Simulation summary

With r²SCAN, we obtain for LBO (LiB3O5) (space group Pna21) a shear modulus μ of 49 GPa and a Young's modulus of 125 GPa.
Calculations on Ti5Fe4Ru (space group P4/m) with r²SCAN yield a shear modulus μ of 115 GPa and a Young's modulus of 291 GPa.
Calculations on FeMoSi (space group Pnma, No. 62) with GGA-PBEsol yield a shear modulus μ of 106 GPa and a Young's modulus of 281 GPa.
Calculations on YRuB2O6 (space group R-3, No. 148) with r²SCAN yield a shear modulus μ of 61 GPa and a Young's modulus of 163 GPa.